Simulation summary

Task: estimate the HSE06 result for H_i near the a-Y2O3/a-SiO2 interface (amorphous Y2O3 layer, 3.7 Å away from interface 1, bonded to 1 oxygen when the charge is +1 and to 3 yttrium when it is -1) (remark: one site in one model; a metastable level; includes a wider rearrangement of the stack; the H stays a proton, with its electrons on the stack's own atoms; its depth differs with its charge; this method missed its lab check).
Answer: transition level above valence band of amorphous SiO2 (0/-1) 3.12 eV and transition level below conduction band of amorphous SiO2 (0/-1) 4.35 eV

Task: estimate the HSE06 result for an O vacancy near the interface of nitrided SiO2 on the polar faces of 4H-SiC (2.0 Å into the amorphous SiO2 from interface 1, the Si face, (0001), of 4H-SiC against nitrided SiO2, at a site bonded to 2 Si) (remark: one site in one model; the carrier is trapped on other atoms nearby; its rebonding leaves an atom further out short of a bond; this method missed its lab check).
Answer: transition level above valence band of amorphous SiO2 (+1/0) 4.78 eV and transition level below conduction band of amorphous SiO2 (+1/0) 2.70 eV

Task: estimate the HSE06 result for an O vacancy near the interface of amorphous SiO2 on β-Ga2O3(010) (0.9 Å into the β-Ga2O3 from interface 1, at a site bonded to 3 Ga) (remark: one site in one model; a metastable level; this method missed its lab check).
Answer: transition level above valence band of amorphous SiO2 (+1/0) 3.13 eV and transition level below conduction band of amorphous SiO2 (+1/0) 4.34 eV

Task: estimate the HSE06 result for a Ge vacancy near the interface of SiO2 on Si0.75Ge0.25(110) strained to Si (4.8 Å into the Si0.75Ge0.25 from interface 1, at a site bonded to 1 Ge + 3 Si) (remark: one site in one model; one charge is only metastable; the defect moves or rebonds away from this site; its rebonding leaves an atom further out short of a bond; not converged with the cell's size; this method missed its lab check).
Answer: transition level above valence band of amorphous SiO2 (-3/-4) 5.00 eV and transition level below conduction band of amorphous SiO2 (-3/-4) 2.47 eV